Computed values

gas-phase abstraction Ir(MeCp)(cod) + CH3 → Ir(cyclo[C(CH2)CHCHCHCH])(cod) + CH4, cod: 1,5-cyclooctadiene | ωB97M-V//ωB97X-D3(BJ) (remark: this method missed its lab check on activation energies) | activation enthalpy at 298 K relative to the separated reactants on the doublet surface: 43.5 kJ/mol
the gas-phase reaction Cd(NEtMe)2 → CdH(NEtMe) + MeN=CHMe | r2SCAN-D4//PBE0-D3(BJ) (remark: not checked against measurements) | ΔH‡ (298 K), one step: 154.9 kJ/mol
gas-phase reaction NbH5 + H2O → NbH4(OH) + H2 | ωB97M-V (remark: not checked against measurements; the reactants first form a complex; the barrier from the reactants' complex may be much higher) | ΔH‡ (298 K), one step, relative to separated reactants: -62.0 kJ/mol | ΔG^‡ at 298 K, 1 bar for one step, referenced to isolated reactants: -18 kJ/mol | ΔG^‡ at 500 K, 1 bar for one step, referenced to isolated reactants: 12 kJ/mol | ΔG^‡ at 700 K, 1 bar for one step, referenced to isolated reactants: 42 kJ/mol | Eyring activation entropy of one step at 298 K and 1 bar, with separated reactants as reference: -147 J/(mol K)
gas-phase reaction SiH2(NMe2)2 + H2O → SiH(NMe2)2(OH) + H2 | PBE0-D3(BJ) (remark: not checked against measurements; the barrier from the reactants' complex may be much higher) | ΔH‡ (298 K), one step, relative to separated reactants: 108.2 kJ/mol | Eyring activation entropy of one step at 298 K and 1 bar, with separated reactants as reference: -160 J/(mol K)
vapor-phase HI addition to MoO2I2 producing MoO(OH)I3 | CCSD(T)//ωB97X-D3(BJ) (remark: not checked against measurements; part of the path wasn't followed, so the barrier may be higher; its basis overbinds saddles with such heavy atoms, so the barrier is probably too low) | 298 K activation enthalpy for the singlet channel measured from the separated-reactant asymptote: 57.4 kJ/mol
gas-phase reaction GaI3 + NH3 → GaI2(NH2) + HI | ωB97M(2)//ωB97M-V (remark: not checked against measurements; the saddle lies below the separated products; the barrier from the reactants' complex may be much higher) | ΔH‡ (298 K), one step, relative to separated reactants: 68.4 kJ/mol
gas-phase reaction Al(CH3CH(CH2)CH3)3 → Al(CH3CH(CH2)CH3)2(CH3) + CH3CHCH2 | ωB97M(2)//PBE0-D3(BJ) (remark: the same calculation in ωB97M-V missed its lab check on main-group barriers) | enthalpy of activation at 298 K for a single step: 157.6 kJ/mol
gas-phase oxidative addition Pt(acac)2 + HCl → PtH(acac)2Cl, acac: acetylacetonate | PBE0-D3(BJ)//ωB97X-D3(BJ) (remark: the same calculation in ωB97M-V missed its lab check on activation energies; a far lower saddle may exist) | 298 K activation enthalpy for the singlet channel measured from the separated-reactant asymptote: 265.9 kJ/mol
gas-phase reaction Si(iPr)Cl3 → SiHCl3 + propene | PBE0-D3(BJ) (remark: not checked against measurements) | ΔH‡ (298 K), one step: 331.8 kJ/mol | Δ‡S (one step, 298 K, 1 bar): -3 J/(mol K)
the gas-phase reaction Zr(NMe2)3(NEtMe) → ZrH(NMe2)3 + MeN=CHMe | r2SCAN-D4//PBE0-D3(BJ) (remark: not checked against measurements; the saddle lies below the separated products) | ΔH‡ (298 K), one step: 155.7 kJ/mol
gas-phase conversion of NbF5 to NbF4I via protonolysis by HI with release of HF | CCSD(T)//ωB97X-D3(BJ) (remark: the same calculation in ωB97M-V missed its lab check on activation energies; its basis overbinds saddles with such heavy atoms, so the barrier is probably too low) | 298 K activation enthalpy for the singlet channel measured from the separated-reactant asymptote: 39.4 kJ/mol
gas-phase reaction B(NEt2)3 + NH3 → B(NH2)(NEt2)2 + HNEt2 | ωB97M(2)//PBE0-D3(BJ) (remark: not checked against measurements; the barrier from the reactants' complex may be much higher) | ΔH‡ (298 K), one step, relative to separated reactants: 123.7 kJ/mol